First-principles data

We ran r²SCAN+rVV10 on orthorhombic CsNaHfS₃ (#63) and found that its n-type DOS effective mass is 1.2 m₀, its effective conduction band density of states (300 K) is 3.3e+19 cm⁻³, its energy of the next conduction band above the lowest one is 1.05 eV, its mh is 1.4 m₀, its hole density-of-states effective mass is 2.8 m₀ and its effective density of states in the valence band at 300 K is 1.2e+20 cm⁻³.
We ran r2SCAN on orthorhombic Bi₂WO₆ (#29) and found that its n-type DOS effective mass is 3.4 m₀, its effective conduction band density of states (300 K) is 1.6e+20 cm⁻³, its energy of the next conduction band above the lowest one is 0.01 eV, its mh is 4.3 m₀, its hole density-of-states effective mass is 5.2 m₀ and its effective density of states in the valence band at 300 K is 3e+20 cm⁻³.
We ran r²SCAN+U on β-CrAsO₄ and found that its n-type DOS effective mass is 1.7 m₀, its effective conduction band density of states (300 K) is 5.6e+19 cm⁻³, its separation between the lowest conduction band and the next one of the same spin is 0.00 eV, its energy separation to the opposite-spin conduction band minimum is 0.62 eV, its mh is 4.7 m₀ and its hole density-of-states effective mass is 3.8 m₀.
When monoclinic MgNb₂Co₃Bi₃ (#9) is calculated with r2SCAN, the n-type DOS effective mass is 3.0 m₀, the effective conduction band density of states (300 K) is 1.3e+20 cm⁻³, the energy of the next conduction band above the lowest one is 0.00 eV, the mh is 3.6 m₀, the hole density-of-states effective mass is 7.3 m₀ and the effective density of states in the valence band at 300 K is 5e+20 cm⁻³.
When monoclinic RbSrNbS₄ (#11) is calculated with r²SCAN+rVV10, the n-type DOS effective mass is 1.7 m₀, the effective conduction band density of states (300 K) is 5.4e+19 cm⁻³, the energy of the next conduction band above the lowest one is 0.26 eV, the mh is 1.5 m₀, the hole density-of-states effective mass is 3.9 m₀ and the effective density of states in the valence band at 300 K is 1.9e+20 cm⁻³.
We ran r²SCAN+U on monoclinic Al₂V₄O₉ (#15) and found that its n-type DOS effective mass is 7.7 m₀, its effective conduction band density of states (300 K) is 5.3e+20 cm⁻³, its separation between the lowest conduction band and the next one of the same spin is 0.00 eV, its mh is 11 m₀, its hole density-of-states effective mass is 9.7 m₀ and its effective density of states in the valence band at 300 K is 7.6e+20 cm⁻³.
We ran r2SCAN on rhombohedral Rb₄V₆O₁₂(TeO₆)(TeO₃)₂ (#167) and found that its n-type DOS effective mass is 10 m₀, its effective conduction band density of states (300 K) is 8e+20 cm⁻³, its energy of the next conduction band above the lowest one is 0.00 eV, its mh is 18 m₀, its hole density-of-states effective mass is 9.3 m₀ and its effective density of states in the valence band at 300 K is 7.1e+20 cm⁻³.
When Li4PaSe4 (C2/m) is calculated with r2SCAN, the n-type DOS effective mass is 12 m₀, the effective conduction band density of states (300 K) is 1.1e+21 cm⁻³, the separation between the lowest conduction band and the next one of the same spin is 0.15 eV, the hole density-of-states effective mass is 24 m₀, the effective density of states in the valence band at 300 K is 3e+21 cm⁻³ and the E(VB) − E(VB−1) in the spin channel of the valence-band maximum is 1.67 eV.
We ran r²SCAN+rVV10 on monoclinic C₁₀H₁₃ClN₂O₄S (#12) and found that its n-type DOS effective mass is 7.7 m₀, its effective conduction band density of states (300 K) is 5.4e+20 cm⁻³, its energy of the next conduction band above the lowest one is 0.26 eV, its mh is 6.0 m₀, its hole density-of-states effective mass is 5.0 m₀ and its effective density of states in the valence band at 300 K is 2.8e+20 cm⁻³.
We ran r2SCAN on elpasolite Rb₂NaGaF₆ and found that its n-type DOS effective mass is 0.53 m₀, its effective conduction band density of states (300 K) is 9.6e+18 cm⁻³, its energy of the next conduction band above the lowest one is 3.18 eV, its mh is 6.8 m₀, its hole density-of-states effective mass is 20 m₀ and its effective density of states in the valence band at 300 K is 2.2e+21 cm⁻³.
We ran r²SCAN+U+rVV10 on K2MnI2Br2 (C2/m) and found that its n-type DOS effective mass is 2.4 m₀, its effective conduction band density of states (300 K) is 9.5e+19 cm⁻³, its separation between the lowest conduction band and the next one of the same spin is 0.23 eV, its mh is 1.2 m₀, its hole density-of-states effective mass is 2.8 m₀ and its effective density of states in the valence band at 300 K is 1.2e+20 cm⁻³.
When monoclinic RbAgZrSe₃ (#11) is calculated with r²SCAN+rVV10, the n-type DOS effective mass is 1.1 m₀, the effective conduction band density of states (300 K) is 3e+19 cm⁻³, the energy of the next conduction band above the lowest one is 0.15 eV, the mh is 0.74 m₀, the hole density-of-states effective mass is 1.3 m₀ and the effective density of states in the valence band at 300 K is 3.8e+19 cm⁻³.
When orthorhombic VOF (#62) is calculated with r²SCAN+U, the n-type DOS effective mass is 7.2 m₀, the effective conduction band density of states (300 K) is 4.9e+20 cm⁻³, the separation between the lowest conduction band and the next one of the same spin is 0.00 eV, the energy separation to the opposite-spin conduction band minimum is 1.18 eV, the mh is 3.9 m₀ and the hole density-of-states effective mass is 4.6 m₀.
When tetragonal SrAu₂F₈ (#97) is calculated with r2SCAN, the n-type DOS effective mass is 5.8 m₀, the effective conduction band density of states (300 K) is 3.5e+20 cm⁻³, the energy of the next conduction band above the lowest one is 0.12 eV, the mh is 4.1 m₀, the hole density-of-states effective mass is 6.6 m₀ and the effective density of states in the valence band at 300 K is 4.3e+20 cm⁻³.
We ran r²SCAN+rVV10 on triclinic C₁₇H₁₀ClF₄N₃ (#2) and found that its n-type DOS effective mass is 11 m₀, its effective conduction band density of states (300 K) is 9.1e+20 cm⁻³, its energy of the next conduction band above the lowest one is 0.00 eV, its mh is 15 m₀, its hole density-of-states effective mass is 11 m₀ and its effective density of states in the valence band at 300 K is 9.2e+20 cm⁻³.
When AlAs (P42/mnm) is calculated with r2SCAN, the n-type DOS effective mass is 0.49 m₀, the effective conduction band density of states (300 K) is 8.7e+18 cm⁻³, the energy of the next conduction band above the lowest one is 0.00 eV, the mh is 0.48 m₀, the hole density-of-states effective mass is 1.4 m₀ and the effective density of states in the valence band at 300 K is 4.2e+19 cm⁻³.
When BaInNbO5 (C2/c) is calculated with r2SCAN, the n-type DOS effective mass is 0.62 m₀, the effective conduction band density of states (300 K) is 1.2e+19 cm⁻³, the energy of the next conduction band above the lowest one is 0.41 eV, the mh is 3.7 m₀, the hole density-of-states effective mass is 6.0 m₀ and the effective density of states in the valence band at 300 K is 3.7e+20 cm⁻³.
We ran r²SCAN+rVV10 on triclinic RaOs₂F₁₂ (#2) and found that its n-type DOS effective mass is 26 m₀, its effective conduction band density of states (300 K) is 3.4e+21 cm⁻³, its separation between the lowest conduction band and the next one of the same spin is 0.03 eV, its hole density-of-states effective mass is 24 m₀, its effective density of states in the valence band at 300 K is 2.9e+21 cm⁻³ and its E(VB) − E(VB−1) in the spin channel of the valence-band maximum is 0.00 eV.
We ran r²SCAN+rVV10 on monoclinic C₄H₁₆Ga₂MnN₄S₄ (#15) and found that its n-type DOS effective mass is 5.3 m₀, its effective conduction band density of states (300 K) is 3.1e+20 cm⁻³, its separation between the lowest conduction band and the next one of the same spin is 0.00 eV, its hole density-of-states effective mass is 19 m₀, its effective density of states in the valence band at 300 K is 2.1e+21 cm⁻³ and its E(VB) − E(VB−1) in the spin channel of the valence-band maximum is 0.00 eV.
When monoclinic C₁₁H₁₃ClN₂O₂ (#4) is calculated with r²SCAN+rVV10, the n-type DOS effective mass is 3.9 m₀, the effective conduction band density of states (300 K) is 2e+20 cm⁻³, the energy of the next conduction band above the lowest one is 0.00 eV, the mh is 6.5 m₀, the hole density-of-states effective mass is 13 m₀ and the effective density of states in the valence band at 300 K is 1.2e+21 cm⁻³.
When monoclinic KUBr₅ (#15) is calculated with r²SCAN+U, the n-type DOS effective mass is 18 m₀, the effective conduction band density of states (300 K) is 1.9e+21 cm⁻³, the separation between the lowest conduction band and the next one of the same spin is 0.23 eV, the mh is 18 m₀, the hole density-of-states effective mass is 8.9 m₀ and the effective density of states in the valence band at 300 K is 6.7e+20 cm⁻³.
When triclinic BaWN₃ (#1) is calculated with r2SCAN, the n-type DOS effective mass is 3.3 m₀, the effective conduction band density of states (300 K) is 1.5e+20 cm⁻³, the energy of the next conduction band above the lowest one is 1.12 eV, the mh is 1.3 m₀, the hole density-of-states effective mass is 2.3 m₀ and the effective density of states in the valence band at 300 K is 8.8e+19 cm⁻³.
When monoclinic Cs₅FeO₄ (#14) is calculated with r²SCAN+U+rVV10, the n-type DOS effective mass is 0.34 m₀, the effective conduction band density of states (300 K) is 4.9e+18 cm⁻³, the separation between the lowest conduction band and the next one of the same spin is 0.43 eV, the energy separation to the opposite-spin conduction band minimum is 0.04 eV, the mh is 39 m₀ and the hole density-of-states effective mass is 9.7 m₀.
When triclinic Ag₁₀Ge₃S₁₁ (#2) is calculated with r2SCAN, the n-type DOS effective mass is 0.24 m₀, the effective conduction band density of states (300 K) is 3e+18 cm⁻³, the energy of the next conduction band above the lowest one is 0.83 eV, the mh is 2.0 m₀, the hole density-of-states effective mass is 3.5 m₀ and the effective density of states in the valence band at 300 K is 1.6e+20 cm⁻³.
We ran r²SCAN+rVV10 on monoclinic AgAuO₂ (#12) and found that its n-type DOS effective mass is 3.2 m₀, its effective conduction band density of states (300 K) is 1.5e+20 cm⁻³, its energy of the next conduction band above the lowest one is 0.79 eV, its mh is 1.0 m₀, its hole density-of-states effective mass is 1.8 m₀ and its effective density of states in the valence band at 300 K is 6.2e+19 cm⁻³.
We ran r2SCAN on monoclinic YScSi₂O₇ (#5) and found that its n-type DOS effective mass is 2.1 m₀, its effective conduction band density of states (300 K) is 7.4e+19 cm⁻³, its energy of the next conduction band above the lowest one is 0.36 eV, its mh is 2.8 m₀, its hole density-of-states effective mass is 4.1 m₀ and its effective density of states in the valence band at 300 K is 2.1e+20 cm⁻³.
We ran r2SCAN on monoclinic Rb₂YGaSi₄O₁₂ (#15) and found that its n-type DOS effective mass is 0.54 m₀, its effective conduction band density of states (300 K) is 1e+19 cm⁻³, its energy of the next conduction band above the lowest one is 0.70 eV, its mh is 16 m₀, its hole density-of-states effective mass is 10 m₀ and its effective density of states in the valence band at 300 K is 8.5e+20 cm⁻³.
When monoclinic KNiScS₃ (#11) is calculated with r2SCAN, the n-type DOS effective mass is 4.7 m₀, the effective conduction band density of states (300 K) is 2.6e+20 cm⁻³, the separation between the lowest conduction band and the next one of the same spin is 0.21 eV, the mh is 1.8 m₀, the hole density-of-states effective mass is 3.6 m₀ and the effective density of states in the valence band at 300 K is 1.7e+20 cm⁻³.
We ran r2SCAN on trigonal SrCaAg₂P₂ (#164) and found that its n-type DOS effective mass is 3.0 m₀, its effective conduction band density of states (300 K) is 1.3e+20 cm⁻³, its energy of the next conduction band above the lowest one is 0.10 eV, its mh is 0.19 m₀, its hole density-of-states effective mass is 0.37 m₀ and its effective density of states in the valence band at 300 K is 5.8e+18 cm⁻³.
We ran r²SCAN+rVV10 on triclinic C₁₂H₁₈N₄O (#2) and found that its n-type DOS effective mass is 5.5 m₀, its effective conduction band density of states (300 K) is 3.2e+20 cm⁻³, its energy of the next conduction band above the lowest one is 0.04 eV, its mh is 7.0 m₀, its hole density-of-states effective mass is 9.1 m₀ and its effective density of states in the valence band at 300 K is 6.9e+20 cm⁻³.
We ran r²SCAN+rVV10 on rhombohedral CsLuS₂ (#166) and found that its n-type DOS effective mass is 1.1 m₀, its effective conduction band density of states (300 K) is 2.9e+19 cm⁻³, its energy of the next conduction band above the lowest one is 1.97 eV, its mh is 0.86 m₀, its hole density-of-states effective mass is 1.8 m₀ and its effective density of states in the valence band at 300 K is 6e+19 cm⁻³.
When cubic Fr₂NaLaBr₆ (#225) is calculated with r²SCAN+rVV10, the n-type DOS effective mass is 24 m₀, the effective conduction band density of states (300 K) is 3e+21 cm⁻³, the energy of the next conduction band above the lowest one is 0.06 eV, the mh is 2.0 m₀, the hole density-of-states effective mass is 7.8 m₀ and the effective density of states in the valence band at 300 K is 5.4e+20 cm⁻³.